Calculated properties

VCr3Al2 (P4mm) by DFT (r2SCAN) → site moments (V) -1.42 μB
Bi2CuFeO6 (R3, rhombohedral) by r²SCAN+U → site moments (Cu) -0.91 μB, site moments (Fe) 3.78 μB
Sr2NiRuO6 (Fm-3m, cubic) by r²SCAN+U → site moments (Ni) 1.73 μB, site moments (Ru) 1.11 μB, site moments (O) 0.10 μB
LaYIn4 (Imm2, orthorhombic) by DFT (r2SCAN) → site moments (La) 0.10 μB, site moments (Y) 0.13 μB
Ti4NiGaN2 (P-6m2, hexagonal) by DFT (r2SCAN) → site moments (Ni) 0.16 μB
WCo2Pt (I-4m2, tetragonal) by DFT (r2SCAN) → site moments (W) -0.08 μB
FeTa4S8 (P6_3/mmc, hexagonal) by DFT (r2SCAN) → site moments (Fe) 3.22 μB
GdPo (P-6m2) by r²SCAN+rVV10 → site moments (Gd) 7.42 μB, site moments (Po) -0.06 μB